Computed values

According to PBEsol ΔSCF on r2SCAN+rVV10 geometries, a C atom (in C6H16HfN2; bonded to 3 H and N; C-N 1.47 Å) of reacted Hf(NEtMe)4 (split into C6H16HfN2 (on O and Si) and 2 × C3H8N (on Si)) on dehydrated amorphous SiO2 surface exposing strained silicon atoms and bearing 1.4 free OH groups per square nanometer (0.69 nm⁻² coverage) (remark: not checked against measurements; one small patch, and a learned potential made the glass; the surface is metastable, as it has a lower form; other products may be lower) has a core-level C 1s binding-energy shift (relative to C bonded to 3 H and N in gaseous Hf(NEtMe)4) of -0.17 eV.
At the r2SCAN ΔSCF on r2SCAN+rVV10 geometries level, a C atom (in C9H9O3Ru; bonded to 2 H, C and Ru; C-C 1.42 Å, C-Ru 2.25 Å) of the adsorbed product of the step Ru(dmbd)(CO)3 → C9H9O3Ru* + H* (Ru(dmbd)(CO)3 dissociates at a C-H bond of one of the diene's methyls; dmbd = 2,3-dimethylbutadiene) on Ru(0001), with a quarter layer of O in hcp hollows (2×2) (coverage 0.99 per nm²) (remark: not checked against measurements; the product may have lower forms) shows a core-level C 1s binding-energy shift (relative to C bonded to 2 H, C and Ru in gaseous Ru(dmbd)(CO)3, after adding the adsorbate-free surface's work function) of -0.27 eV, an initial-state part of the C 1s shift (relative to C bonded to 2 H, C and Ru in gaseous Ru(dmbd)(CO)3, after adding the adsorbate-free surface's work function) of 1.80 eV and a final-state (screening) part of the C 1s shift (relative to C bonded to 2 H, C and Ru in gaseous Ru(dmbd)(CO)3, after adding the adsorbate-free surface's work function) of -2.07 eV.